Crystal  Symmetry  System  Functional  Remark  ΔE_f [eV]
Pd6CuGa  P4/mmm, No. 123  neutral C interstitial (C_i), 32-atom simulation cell, with respect to the elemental phases  LDA  doubtful: it includes the strain energy of another functional's geometry  1.26